Simulation summary

## the reaction CH2CCH* + O* → CHCCH* + OH* on Ir(100)
harmonic transition-state theory on r2SCAN+rVV10//rev-vdW-DF2 results
remark: the same calculation in rev-vdW-DF2 missed its lab check on barriers
log10 of the forward rate constant in s⁻¹ at 200 °C, per site at unit coverages: 3.7
log10 of the forward rate constant in s⁻¹ at 300 °C, per site at unit coverages: 5.3
log10 of the forward rate constant in s⁻¹ at 400 °C, per site at unit coverages: 6.4
log10(k_rev/s⁻¹) at 300 °C, per site at unit coverages: 6.7

## reaction Cu(dmap)* + H* → Cu* + Hdmap* on Al/Cu-terminated η2-CuAl(001) (axes b < c < a), Hdmap: 1-dimethylamino-2-propanol, dmap: 1-dimethylamino-2-propoxide
harmonic transition-state theory on RPBE//rev-vdW-DF2 results
remark: the saddle is only one stage's, and another may be higher; DFT didn't follow the whole path
log10 of the forward rate constant in s⁻¹ at 200 °C, per site at unit coverages: -9.6
log10 of the forward rate constant in s⁻¹ at 300 °C, per site at unit coverages: -5.7
log10 of the forward rate constant in s⁻¹ at 400 °C, per site at unit coverages: -2.9
log10(k_rev/s⁻¹) at 300 °C, per site at unit coverages: 6.2

## SiF₂CH₃* dissociation to SiFCH₃* and F* on NiSi(010) with mixed Ni/Si termination (indexed with b < a < c)
harmonic transition-state theory on rev-vdW-DF2 results
remark: this method missed its lab check on barriers
log10 of the forward rate coefficient in s⁻¹ at 200 °C: 8.5
log10 of the forward rate coefficient in s⁻¹ at 300 °C: 9.2
log10 of the forward rate coefficient in s⁻¹ at 400 °C: 9.7
log10(k_rev/s⁻¹) at 300 °C, per site at unit coverages: 5.9

## the reaction SiCl4* → SiCl3* + Cl* on Co/Si-terminated CoSi(100) precovered with 1.3 iPr-amd per nm², 1.56 nm² cell, iPr-amd: N,N'-diisopropylacetamidinate
harmonic transition-state theory on rev-vdW-DF2 results
remark: this method missed its lab check on clean surfaces' barriers; DFT didn't follow the whole path; may be too fast, as any rise to the separated fragments isn't counted
log10 of the forward rate coefficient in s⁻¹ at 200 °C: 7.4
log10 of the forward rate coefficient in s⁻¹ at 300 °C: 8.3
log10 of the forward rate coefficient in s⁻¹ at 400 °C: 8.9

## reaction Ti(N(CH3)2)4* → Ti(CH3NCH2)(N(CH3)2)3* + H* on Si/Ti-terminated Ti5Si3(0001)
harmonic transition-state theory on RPBE//rev-vdW-DF2 results
remark: the program warned about an electronic state
log10 of the forward rate coefficient in s⁻¹ at 200 °C: 3.5
log10 of the forward rate coefficient in s⁻¹ at 300 °C: 5.0
log10 of the forward rate coefficient in s⁻¹ at 400 °C: 6.1
log10(k_rev/s⁻¹) at 300 °C, per site at unit coverages: -3.6
log10 γ at 300 °C, γ = reaction probability per gas-surface collision: -14.5

## reaction Al(CH3)2Cl* → Al(CH3)Cl* + CH3* on Al/Ni-terminated NiAl(110) precovered with 3.0 (EtCp) per nm², supercell area of 1.64 nm²
harmonic transition-state theory on RPBE//rev-vdW-DF2 results
remark: it may split as it lands; may be too fast, as any rise to the separated fragments isn't counted; the reactant is unbound in this method, so this means little
log10 of the forward rate coefficient in s⁻¹ at 200 °C: -2.7
log10 of the forward rate coefficient in s⁻¹ at 300 °C: -0.2
log10 of the forward rate coefficient in s⁻¹ at 400 °C: 1.6

## reaction Al(CH3CH(CH2)CH3)3* → Al(CH3CH(CH2)CH3)2* + CH3CH(CH2)CH3* on Al-terminated θ-CuAl2(001)
harmonic transition-state theory on RPBE//rev-vdW-DF2 results
remark: no saddle, as the path falls straight to the products; the reactant is unbound in this method, so this means little
log10 of the forward rate coefficient in s⁻¹ at 200 °C: 7.0
log10 of the forward rate coefficient in s⁻¹ at 300 °C: 7.9
log10 of the forward rate coefficient in s⁻¹ at 400 °C: 8.5

## reaction Al(EtCp)I* → Al(EtCp)* + I* on Al/Ir-terminated IrAl(110)
harmonic transition-state theory on r2SCAN+rVV10//rev-vdW-DF2 results
remark: the same calculation in rev-vdW-DF2 missed its lab check on barriers; an adsorbate's ring lies on the surface, and has nearly left its metal; the barrier may be far too high, as the path may not begin at the reactant's lowest pose; no saddle, as the path falls straight to the products
log10 of the forward rate coefficient in s⁻¹ at 200 °C: 6.7
log10 of the forward rate coefficient in s⁻¹ at 300 °C: 8.0
log10 of the forward rate coefficient in s⁻¹ at 400 °C: 9.0

## cleavage of N₂H₄* to 2 NH₂* on Rh(111) at 1.9 EtCp nm⁻² precoverage, supercell area of 1.57 nm²
harmonic transition-state theory on RPBE//rev-vdW-DF2 results
log10 of the forward rate coefficient in s⁻¹ at 200 °C: 3.4
log10 of the forward rate coefficient in s⁻¹ at 300 °C: 4.9
log10 of the forward rate coefficient in s⁻¹ at 400 °C: 5.9
log10(k_rev/s⁻¹) at 300 °C, per site at unit coverages: -0.4

## the reaction SiH2I2* → SiH2I* + I* on Si-terminated C54-TiSi2(111) precovered with 15.4 F per nm², 1.36 nm² cell
harmonic transition-state theory on optB88-vdW//rev-vdW-DF2 results
remark: the same calculation in rev-vdW-DF2 missed its lab check on clean surfaces' barriers; the surface itself rearranges; the layer rearranges into a lower form than its reference; the layer has a lower arrangement that the search missed; counts from the reactant's rearranged layer; the top may be too high, as its layer is in a higher form than the reactant's; may include a further rebuilding of the surface
log10 of the forward rate coefficient in s⁻¹ at 200 °C: -14.1
log10 of the forward rate coefficient in s⁻¹ at 300 °C: -9.5
log10 of the forward rate coefficient in s⁻¹ at 400 °C: -6.3

## cyclopentadienyl transfer from adsorbed Al(N(CH₃)₂)(Cp) to the Al/Ru-terminated RuAl(110) surface to leave adsorbed Al(N(CH₃)₂)
harmonic transition-state theory on rev-vdW-DF2 results
remark: this method missed its lab check on barriers; an adsorbate's ring lies on the surface, and has nearly left its metal
log10 of the forward rate coefficient in s⁻¹ at 200 °C: 10.8
log10 of the forward rate coefficient in s⁻¹ at 300 °C: 11.6
log10 of the forward rate coefficient in s⁻¹ at 400 °C: 12.1

## (CH₃)₃CNH₂(ads) → CH₃C(CH₂)(CH₃)NH₂(ads) + H(ads) on Mo(110) at a C₆H₆ precoverage of 1.7 nm⁻², supercell area of 1.75 nm²
harmonic transition-state theory on r2SCAN+rVV10//rev-vdW-DF2 results
remark: the same calculation in rev-vdW-DF2 missed its lab check on clean surfaces' barriers; may be too fast, as any rise to the separated fragments isn't counted
log10 of the forward rate coefficient in s⁻¹ at 200 °C: 7.7
log10 of the forward rate coefficient in s⁻¹ at 300 °C: 8.5
log10 of the forward rate coefficient in s⁻¹ at 400 °C: 9.1

## AlH₃Br* + ZrBr₃* → ZrHBr₃* + AlH₂Br* on the Al-terminated (110) surface of D0₂₃ ZrAl₃
harmonic transition-state theory on RPBE//rev-vdW-DF2 results
log10 of the forward rate constant in s⁻¹ at 200 °C, per site at unit coverages: 11.7
log10 of the forward rate constant in s⁻¹ at 300 °C, per site at unit coverages: 12.0
log10 of the forward rate constant in s⁻¹ at 400 °C, per site at unit coverages: 12.2
log10(k_rev/s⁻¹) at 300 °C, per site at unit coverages: 5.3

## reaction Ru(CH2CHCH2)2(cod)* → Ru(CH2CHCH2)(cod)* + CH2CHCH2* on Ru(0001) precovered with 7.5 O per nm², 1.59 nm² cell, cod: 1,5-cyclooctadiene
harmonic transition-state theory on rev-vdW-DF2 results
remark: this method missed its lab check on clean surfaces' barriers; the saddle is mainly another motion than the bond's breaking; may be too fast, as any rise to the separated fragments isn't counted
log10 of the forward rate coefficient in s⁻¹ at 200 °C: -0.1
log10 of the forward rate coefficient in s⁻¹ at 300 °C: 2.3
log10 of the forward rate coefficient in s⁻¹ at 400 °C: 3.9

## reaction Ni(CO)* → Ni* + CO* on Si-terminated NiSi2(111) precovered with 15.6 Ni per nm², supercell area of 1.15 nm²
harmonic transition-state theory on rev-vdW-DF2 results
remark: this method missed its lab check on clean surfaces' barriers
log10 of the forward rate coefficient in s⁻¹ at 200 °C: 2.6
log10 of the forward rate coefficient in s⁻¹ at 300 °C: 4.2
log10 of the forward rate coefficient in s⁻¹ at 400 °C: 5.4
log10(k_rev/s⁻¹) at 300 °C, per site at unit coverages: 6.7

## reaction Sc(acac)3* → Sc(CH3C(O)CHC(CH2)O)(acac)2* + H* on Al/Sc-terminated Al3Sc(111) precovered with 4.9 CH3 per nm², 2.03 nm² cell, acac: acetylacetonate
harmonic transition-state theory on r2SCAN+rVV10//rev-vdW-DF2 results
remark: the same calculation in rev-vdW-DF2 missed its lab check on clean surfaces' barriers; may be too fast, as any rise to the separated fragments isn't counted
log10 of the forward rate coefficient in s⁻¹ at 200 °C: 1.7
log10 of the forward rate coefficient in s⁻¹ at 300 °C: 3.7
log10 of the forward rate coefficient in s⁻¹ at 400 °C: 5.1